Simulation summary

PdCuSn in I4mm, tetragonal by DFT (r2SCAN) → volume-normalised absorption cross-section of a small spherical particle in water over 400–700 nm 23 μm²/μm³, volume-normalised absorption cross-section of a small spherical particle in water over 700–1350 nm 3.3 μm²/μm³
Ba2Sn3Bi4 in P-1, triclinic by r2SCAN+rVV10 → volume-normalised absorption cross-section of a small spherical particle in water over 400–700 nm 17 μm²/μm³, volume-normalised absorption cross-section of a small spherical particle in water over 700–1350 nm 6.4 μm²/μm³
CaMg3In2 in C2/m, monoclinic by DFT (r2SCAN) → volume-normalised absorption cross-section of a small spherical particle in water over 400–700 nm 11 μm²/μm³, volume-normalised absorption cross-section of a small spherical particle in water over 700–1350 nm 3.4 μm²/μm³
CeHf3N4 in R-3m, rhombohedral by DFT (r2SCAN) → volume-normalised absorption cross-section of a small spherical particle in water over 400–700 nm 43 μm²/μm³, volume-normalised absorption cross-section of a small spherical particle in water over 700–1350 nm 5.1 μm²/μm³
TiNb4Mo in P-3m1, trigonal by DFT (r2SCAN) → volume-normalised absorption cross-section of a small spherical particle in water over 400–700 nm 13 μm²/μm³, volume-normalised absorption cross-section of a small spherical particle in water over 700–1350 nm 3.9 μm²/μm³
Nb2PtSi2 in C2/m, monoclinic by DFT (r2SCAN) → volume-normalised absorption cross-section of a small spherical particle in water over 400–700 nm 12 μm²/μm³, volume-normalised absorption cross-section of a small spherical particle in water over 700–1350 nm 4.3 μm²/μm³
V4Fe in C2/m, monoclinic by DFT (r2SCAN) → volume-normalised absorption cross-section of a small spherical particle in water over 400–700 nm 10 μm²/μm³, volume-normalised absorption cross-section of a small spherical particle in water over 700–1350 nm 3.6 μm²/μm³
LaAg2Si2 in P4/nmm, tetragonal by DFT (r2SCAN) → volume-normalised absorption cross-section of a small spherical particle in water over 400–700 nm 16 μm²/μm³, volume-normalised absorption cross-section of a small spherical particle in water over 700–1350 nm 7.4 μm²/μm³
ScAu2Sb in P4/mmm, tetragonal by DFT (r2SCAN) → volume-normalised absorption cross-section of a small spherical particle in water over 400–700 nm 16 μm²/μm³, volume-normalised absorption cross-section of a small spherical particle in water over 700–1350 nm 5.3 μm²/μm³
Ba5AuZn4 in P4/mmm, tetragonal by DFT (r2SCAN) → volume-normalised absorption cross-section of a small spherical particle in water over 400–700 nm 42 μm²/μm³, volume-normalised absorption cross-section of a small spherical particle in water over 700–1350 nm 8.6 μm²/μm³
LaAgGaAl2 in Imm2, orthorhombic by DFT (r2SCAN) → volume-normalised absorption cross-section of a small spherical particle in water over 400–700 nm 13 μm²/μm³, volume-normalised absorption cross-section of a small spherical particle in water over 700–1350 nm 4.7 μm²/μm³
LaIrGe2 in Immm, orthorhombic by DFT (r2SCAN) → volume-normalised absorption cross-section of a small spherical particle in water over 400–700 nm 12 μm²/μm³, volume-normalised absorption cross-section of a small spherical particle in water over 700–1350 nm 6.7 μm²/μm³
CaPdAu3 in Cmcm, orthorhombic by DFT (r2SCAN) → volume-normalised absorption cross-section of a small spherical particle in water over 400–700 nm 22 μm²/μm³, volume-normalised absorption cross-section of a small spherical particle in water over 700–1350 nm 5.3 μm²/μm³
Pd4In3Ga in P4/mmm, tetragonal by DFT (r2SCAN) → volume-normalised absorption cross-section of a small spherical particle in water over 400–700 nm 28 μm²/μm³, volume-normalised absorption cross-section of a small spherical particle in water over 700–1350 nm 4.2 μm²/μm³
Sc2InAl in I4/mmm, tetragonal by DFT (r2SCAN) → volume-normalised absorption cross-section of a small spherical particle in water over 400–700 nm 15 μm²/μm³, volume-normalised absorption cross-section of a small spherical particle in water over 700–1350 nm 7.1 μm²/μm³
FeNiAu2 in P4mm by DFT (r2SCAN) → volume-normalised absorption cross-section of a small spherical particle in water over 400–700 nm 19 μm²/μm³, volume-normalised absorption cross-section of a small spherical particle in water over 700–1350 nm 4.3 μm²/μm³